compound, symmetry, case, theory, remark, result
MgCd7Te8, F-43m, "fluorine replacing tellurium, site 16e at 0.12 0.12 0.12, in the growth that favours it most", r²SCAN+rVV10 with HSE06 band edges, -, formation energy with Fermi level in mid gap 2.17 eV
Cs2Fe(SO4)2·6H2O (10-2), P21/c, "terminated by H (out of OH) over O, 2 H, H, O (out of OH) and OH, from the bulk band edges", HSE06, -, ionization energy 5.0 eV
Sr3Mg2Cu2As4, P-3m1, antisite magnesium on the copper sublattice, r²SCAN with HSE06 band edges, -, transition level above valence band (+1/0) 0.96 eV; transition level below conduction band (+1/0) 0.04 eV
CdSb2 (110), I4122, "terminated by half a plane of Cd over 2 Sb, from the bulk band edges", r²SCAN+rVV10, -, electron affinity 4.3 eV
Sr3W2O9, C2/c, interstitial hydrogen atom, DD-RSH-CAM, -, transition level above valence band (+1/0) 4.43 eV; transition level below conduction band (+1/0) 1.02 eV; transition level above valence band (0/-1) 4.99 eV; transition level below conduction band (0/-1) 0.46 eV
InGaZnO4, P2/m, "complex of tin replacing indium and an indium-site vacancy, an ordered alloy", HSE06, the host may rearrange around v_In(0), binding energy (positive if they attract) (between neutral defects) 1.99 eV
huntite-type TbFe3(BO3)4 (01-12), -, "terminated by O over TbBO (out of TbFeB2O2) and O and, on the other side, terminated by O over FeBO (out of TbFeB2O2), O and O", r²SCAN+U, -, mean surface energy 1.05 J/m²; filled surface states above valence top 0.59 eV; empty surface states below conduction bottom 0.52 eV; mean tensile surface stress averaged over directions 0.9 N/m
Rh2O3(II)-type In2O3, -, "sulfur replacing oxygen, site 8d at 0.15 0.39 0.4", HSE06, further charges may be stable, transition level above valence band (+4/0) 1.44 eV; transition level below conduction band (+4/0) 1.04 eV
La3YO6, R-3, "O_i migration, ion charge: -2, path: the easiest", HSE06 on a learned potential's paths, -, migration barrier 1.16 eV
monoclinic HfO2, P21/c, complex of calcium replacing hafnium and indium replacing hafnium, r2SCAN, the host may rearrange around Ca_Hf–In_Hf(-1), transition level above valence band (-1/-3) 0.83 eV
3C-SiC, F-43m, complex of boron replacing carbon and a silicon-site vacancy, HSE06, B_C–v_Si(0) can rearrange into a lower defect; B_C–v_Si(-1) can rearrange into a lower defect, transition level above valence band (0/-1) 1.17 eV; transition level below conduction band (0/-1) 1.06 eV
CaMg3SiN4, I41/a, "lithium replacing magnesium, site 16f at 0.02 0.09 0.06, in the growth that favours it most", r²SCAN with HSE06 band edges, further charges may be stable, formation energy with Fermi level in mid gap 0.45 eV